Simulation summary

AuF$_2$ (gold(II) fluoride) in Cmce, No. 64
functional: HSE
theoretical E$_g$: 2.2 eV